DFT results

When MoNiRh₂ (space group Pmmn) is calculated with r²SCAN, the ħω_p (intraband, unscreened) is 3.72 eV, the smallest principal value of unscreened ħω_p is 2.98 eV, the lowest plasmon energy is 9.81 eV, the solar absorptance at zero transmittance is 33 %, the visible light transmittance of a 10 nm film is 7 % and the width of the hyperbolic region is 0.00 eV.
We ran r²SCAN on Hf3Pd2CuZn3 (space group P-62m) and found that its ħω_p (intraband, unscreened) is 3.46 eV, its smallest principal value of unscreened ħω_p is 2.29 eV, its lowest plasmon energy is 14.03 eV, its LSPR quality factor −ε′/ε″ (λ = 633 nm) is 0.03, its solar absorptance at zero transmittance is 41 % and its visible light transmittance of a 10 nm film is 20 %.
We ran r²SCAN on BaMg₂Sn₂ (space group I4/mmm) and found that its ħω_p (intraband, unscreened) is 2.07 eV, its smallest principal value of unscreened ħω_p is 2.01 eV, its lowest plasmon energy is 11.26 eV, its solar absorptance at zero transmittance is 52 %, its visible light transmittance of a 10 nm film is 20 % and its width of the hyperbolic region is 0.00 eV.
When V₃Fe (space group P4/mmm) is calculated with r²SCAN, the ħω_p (intraband, unscreened) is 5.52 eV, the smallest principal value of unscreened ħω_p is 5.01 eV, the lowest plasmon energy is 10.99 eV, the LSPR quality factor −ε′/ε″ (λ = 633 nm) is 0.05, the solar absorptance at zero transmittance is 38 % and the visible light transmittance of a 10 nm film is 19 %.